Computed values

formula & space group & case & method & remark & result \\
\hline
NbS3SeSn & P3m1 & - & optB88-vdW & - & density of states within about 0.4 eV of the Fermi level 0.330 states/eV per atom \\
IrTe2 & C2/m & substitutional aluminum on the iridium site, 12.5% Al doping, +0.75% biaxial strain in the (11-20) plane & optB88-vdW & - & density of states within about 0.4 eV of the Fermi level 0.546 states/eV per atom \\
CoRh & R-3m & neutral cobalt on the rhodium site, 32-atom supercell & DFT-PBE & - & density of states within about 0.4 eV of the Fermi level 1.408 states/eV per atom; spin polarisation near the Fermi level -33.44 %; net spin moment of the cell 38.8 μB; largest spin moment on one atom 1.901 μB \\
Ge2MgY2 & P4/mbm & substitutional silicon on the germanium site, 25% Si doping & DFT-PBEsol & - & density of states within about 0.4 eV of the Fermi level 0.325 states/eV per atom \\
Co2MnNiPd12 & I4/mmm & - & DFT-PBEsol & - & density of states within about 0.4 eV of the Fermi level 1.276 states/eV per atom; spin polarisation near the Fermi level -40.99 %; largest spin moment on one atom 3.782 μB; energy of mixing from MnCoPd6 and NiCoPd6 in the P4/mmm structure -0.711 meV/atom \\
SnGe6Si & P3m1 & Sb substituting for Sn, 1 in 4 & r2SCAN+rVV10 & doubtful & density of states within about 0.4 eV of the Fermi level 0.125 states/eV per atom \\
C3GeSi6 & Cm & substitutional gallium on the carbon site (site 1 of 3), sublattice concentration 1/9 & DFT-PBE & - & density of states within about 0.4 eV of the Fermi level 0.149 states/eV per atom \\
TaNbN2 & Pmm2 & - & AM05 & - & density of states within about 0.4 eV of the Fermi level 0.091 states/eV per atom \\